Computed values

- trigonal Al5Si in P31m, #157, Sb_Si center, 1 out of 12: HSE electronic density of states near the Fermi level (within about 0.4 eV) 0.374 states/eV per atom
- monoclinic TaNbAs2Se2 in C2/c, #15: HSE (remark: doubtful: the cell and its end members may not have kept one structure) mixing energy relative to TaAsSe and NbAsSe in the Immm structure -2.224 meV/atom
- Ca2NiC2 in P-3m1: HSE calculated bandgap energy 0.00 eV
- monoclinic ordered Sn0.2Ge0.4Si0.4 in C2/m, #12: MACE-MPA-0 (machine-learned potential) incompressibility 67 GPa
- orthorhombic LiScRu2O6 in Pmc2_1, #26: N12 electronic density of states near the Fermi level (within about 0.4 eV) 0.699 states/eV per atom
- monoclinic LiSnBr3 in P2_1/m, #11, (010) slab, 6.5 Å thin film: HISS calculated bandgap energy 3.23 eV
- InBiTe2 in R3m, Cd substituting for In, 1 in 7: GGA-PBEsol calculated highest occupied to lowest unoccupied eigenvalue gap 0.000 eV
- rhombohedral ordered GaSe0.5S0.5 in R-3m, #166, Ga_S (q = 0) center, 32-site supercell, all Δμ = 0 relative to the elemental phases: MACE-MPA-0 (machine-learned potential) (remark: doubtful: it includes the strain energy of another functional's geometry) formation energy E_f 2.69 eV
- HgZnTe2 in P3m1: HSE calculated largest Eg near the Fermi energy 0.709 eV, calculated highest occupied to lowest unoccupied eigenvalue gap 0.709 eV
- Ba3SrTa2O9 in P-3m1: GGA-PBEsol formation energy -3.10 eV atom⁻¹
- HfZrTi2N4 in R-3m, (11-20) surface, 7.8 Å film: BLYP (remark: doubtful: it includes the strain energy of another functional's geometry) surface energy 2.31 J m⁻²
- tetragonal Mo2Ni in I4/mcm, #140, (101) slab, 7.4 Å thin film: DFT-LDA workfunction 4.85 eV